Computed values

crystal  space group  case  functional  remark  result
AgRu₄MoNb₂  No. 123  -  SG4  -  density of states N(E) averaged over approximately E_F ± 0.4 eV 0.762 states/eV per atom
tetragonal RuSrO₃  No. 140  Lu replacing Ru (Lu(Ru)), 1 of 8 replaced  DFT (PBEsol)  -  density of states N(E) averaged over approximately E_F ± 0.4 eV 0.502 states/eV per atom; electron spin polarization in an energy window around E_F -8.37 %; total spin moment per cell 9.921 μB; largest atomic spin magnetic moment 1.260 μB
Ca3PdAg2  P4/mmm  neutral Ag vacancy, 24-atom cell  HISS  -  density of states N(E) averaged over approximately E_F ± 0.4 eV 0.448 states/eV per atom
Ni₆CoGe₄  No. 156  neutral Ge interstitial (Geᵢ), supercell of 33 atoms  DFT (PBEsol)  doubtful: the average over energy may be far from the value at the Fermi level itself, and can even change the other way  density of states N(E) averaged over approximately E_F ± 0.4 eV 0.545 states/eV per atom
Ni₂Sc₃Mg  No. 123  -  r²SCAN+rVV10  -  density of states N(E) averaged over approximately E_F ± 0.4 eV 0.708 states/eV per atom
CoIr₃Si₂  No. 26  neutral Co antisite on the Ir site (Co(Ir)) (next to 8 Ir and 5 Si), supercell of 24 atoms  r²SCAN+rVV10  -  density of states N(E) averaged over approximately E_F ± 0.4 eV 0.504 states/eV per atom; electron spin polarization in an energy window around E_F -11.90 %; total spin moment per cell 7.777 μB; largest atomic spin magnetic moment 1.641 μB
Ni₃Ca₂P₄  No. 115  neutral vacant Ni site (Va(Ni)) (site 2 of 3), supercell of 36 atoms  DFT (PBEsol)  -  density of states N(E) averaged over approximately E_F ± 0.4 eV 0.481 states/eV per atom
MgRh2Ga4  P42/mnm  neutral Ga vacancy, 28-atom cell  DFT (PBEsol)  -  density of states N(E) averaged over approximately E_F ± 0.4 eV 0.391 states/eV per atom
BaAg3Te3  R-3  neutral Ba vacancy, 28-atom cell  DFT (PBEsol)  -  density of states N(E) averaged over approximately E_F ± 0.4 eV 0.699 states/eV per atom
Nb3Ir  Pm-3n  Ga substituting for Ir, 1 in 8  DFT (LDA)  -  density of states N(E) averaged over approximately E_F ± 0.4 eV 0.807 states/eV per atom
Mo₅W₂Ta  No. 131  -  DFT (PBEsol)  -  density of states N(E) averaged over approximately E_F ± 0.4 eV 0.492 states/eV per atom
GaNiMnV  No. 216  -  DFT (LDA)  -  density of states N(E) averaged over approximately E_F ± 0.4 eV 1.010 states/eV per atom
Sc₅GeTe₅  No. 2  I replacing Te (I(Te)) (site 3 of 3), 1 of 15 replaced  BEEF-vdW  -  density of states N(E) averaged over approximately E_F ± 0.4 eV 0.384 states/eV per atom
Zr₅C₃N₂  No. 166  neutral vacant Zr site (Va(Zr)) (site 2 of 3), supercell of 40 atoms  DFT (r2SCAN)  -  density of states N(E) averaged over approximately E_F ± 0.4 eV 0.157 states/eV per atom
RuCo2Cu  P4/mmm  -  DFT (LDA)  -  density of states N(E) averaged over approximately E_F ± 0.4 eV 1.438 states/eV per atom; electron spin polarization in an energy window around E_F -31.62 %; largest atomic spin magnetic moment 1.628 μB
SnIr  No. 164  Hf replacing Sn (Hf(Sn)), 1 of 18 replaced  hybrid DFT (HSE06)  -  density of states N(E) averaged over approximately E_F ± 0.4 eV 0.308 states/eV per atom